- Ga2Ni4YLa in #187, point defect Zn_{Ni} (next to 3 Ga, 1 La, 3 Ni and 3 Y), substitution level 1/16: r²SCAN+rVV10 density of states N(E) averaged over approximately E_F ± 0.4 eV 0.605 states/eV per atom
- Ga3V4Ta4Ge in #10: PET-OMat-S (machine-learned potential) bulk modulus 180 GPa
- PdBa2O3 in #71, (001) surface plane, slab thickness = 13.2 Å: PBEsol work function φ 2.25 eV
- Sc2Zr2Se3S3 in Pm: AM05 (remark: doubtful: it includes the strain energy of another functional's geometry) formation energy per atom -1.59 eV per atom
- Ag3HfS4 in #215: OFR2 density of states N(E) averaged over approximately E_F ± 0.4 eV 0.703 states/eV per atom
- ordered Mg0.5Zn0.5S in #115, point defect Ga_{Zn}, substitution level 1/8: r²SCAN+D3(BJ) total magnetization of the cell 0.958 μ_B, max. atomic spin moment m_s 0.263 μ_B
- karrooite (Ti2MgO5) in #63: PBEsol+DMFT largest persistent d-electron local moment in the paramagnet 0.000 μ_B, maximum instantaneous local moment of a d shell 1.166 μ_B
- CoLa4Te2 in #139, (100) surface plane, slab thickness = 7.3 Å: HSE06 density of states N(E) averaged over approximately E_F ± 0.2 eV 0.562 states/eV per atom
- Y6GaAs2, (10-10) film, about 14 Å thick (on the ordered crystal's own axes): SG4 density of states N(E) averaged over approximately E_F ± 0.2 eV 1.272 states/eV per atom
- FeRh2Co in I-4m2: LDA density of states N(E) averaged over approximately E_F ± 0.2 eV 1.482 states/eV per atom, mean carrier speed at the Fermi energy 2.633 10⁵ m/s, near-E_F spin polarization 9.47 %, max. atomic spin moment m_s 2.308 μ_B
- AuNb2Ta3 in #123: PET-OMAD-S (machine-learned potential) bulk modulus 178 GPa
- ordered GeSb2S0.5Te3.5 in #8, point defect V_{Te}^{×} (site 5 of 7), relative to the pure elements, supercell of 42 atoms: MS-PBEl (remark: doubtful: it includes the strain energy of another functional's geometry) defect formation energy 1.04 eV